First-principles data

When ordered Sc0.5In0.5N in P4/mmm is calculated with PBE, the ΔHf is -0.7 eV atom⁻¹.
When Tb2Fe8Co6Tl3 in R-3m is calculated with PBE, the lattice parameter a is 8.792 Å and the lattice parameter c is 13.12 Å.